DFT results

| formula | symmetry | functional | result |
|---|---|---|---|
| Ca₇Tl₃N₂ | Cmmm | r2SCAN | ρλ product along the least favorable axis 56.7 ×10⁻¹⁶ Ω m² |
| Rb₃LiHg₂F₉ | P3̄m1 | r2SCAN | ρλ product along the least favorable axis 308 ×10⁻¹⁶ Ω m²; current spin polarization -100 % |
| Nb₂NiRh | I4/mmm | r2SCAN | ρλ product along the least favorable axis 7.54 ×10⁻¹⁶ Ω m² |
| La₈Rh₃Ir₂ | C2/m | r2SCAN | ρλ product along the least favorable axis 32.0 ×10⁻¹⁶ Ω m²; current spin polarization 23 % |
| Y4Sb3Se | Cmmm | r²SCAN+rVV10 | ρλ product along the least favorable axis 29.3 ×10⁻¹⁶ Ω m² |
| Pd₅Pt₄Si₄ | I4/m | r2SCAN | ρλ product along the least favorable axis 28.1 ×10⁻¹⁶ Ω m² |
| ordered IrIn₀.₂Ga₀.₈ | P4/mmm | r2SCAN | ρλ product along the least favorable axis 17.0 ×10⁻¹⁶ Ω m² |
| Y₂NiSn₄ | Amm2 | r2SCAN | ρλ product along the least favorable axis 35.4 ×10⁻¹⁶ Ω m² |